PtCu<sub>2</sub>Au<sub>5</sub> (P4/mmm), (112)-oriented surface, slab: large | RPBE | DFT (RPBE) adsorption energy for H*: -0.28 eV | DFT (RPBE) adsorption energy for S*: -0.71 eV | hydrogen adsorption energy minus sulfur adsorption energy calculated with the RPBE functional: 0.44 eV
NiPtGe<sub>3</sub> (P-3m1), (0001)-oriented surface | RPBE | DFT (RPBE) adsorption energy for H*: 0.02 eV
FeNiGa<sub>6</sub> (Pmn2<sub>1</sub>), (111)-oriented surface | RPBE (remark: relaxed again to a volume 8% larger than its try's) | DFT (RPBE) adsorption energy for H*: -0.34 eV
Ba3NiC6 (P63/m), (0001) surface | RPBE | DFT (RPBE) adsorption energy for H*: 0.44 eV
CoRu (Pmma), (100) surface | RPBE | DFT (RPBE) adsorption energy for H*: -0.45 eV
Ni<sub>3</sub>Cd<sub>2</sub>Sn (Cm), (001)-oriented surface | RPBE (remark: relaxed again to a volume 9% larger than its try's) | DFT (RPBE) adsorption energy for H*: -0.02 eV
LiMgNiZn<sub>3</sub> (R3m), (10-11)-oriented surface | RPBE | DFT (RPBE) adsorption energy for H*: -0.08 eV
Rh4HgZnTe2 (P4mm), (001) surface, slab: large | RPBE | DFT (RPBE) adsorption energy for H*: -0.19 eV | *OOH adsorption energy ΔE from RPBE: 4.67 eV | RPBE adsorption energy of H relative to that of OOH: -4.85 eV
Co<sub>3</sub>CuGa<sub>4</sub> (R3), (10-11)-oriented surface | RPBE | DFT (RPBE) adsorption energy for H*: -0.20 eV
Li<sub>7</sub>Ni<sub>8</sub>CuBi<sub>8</sub> (Fm-3m), (111)-oriented surface | RPBE (remark: relaxed again to a volume 8% larger than its try's) | DFT (RPBE) adsorption energy for H*: -0.49 eV
CuSn<sub>2</sub>As<sub>3</sub> (Cmc2<sub>1</sub>), (010)-oriented surface | RPBE (remark: relaxed again to a volume 9% larger than its try's) | DFT (RPBE) adsorption energy for H*: 0.19 eV | *OH adsorption energy ΔE from RPBE: 0.74 eV | RPBE adsorption energy of H relative to that of OH: -0.55 eV
Nd<sub>2</sub>Ni<sub>2</sub>In (Cmmm), (010)-oriented surface | RPBE | DFT (RPBE) adsorption energy for H*: -0.54 eV | DFT (RPBE) adsorption energy for N*: -0.64 eV | hydrogen adsorption energy minus nitrogen adsorption energy calculated with the RPBE functional: 0.10 eV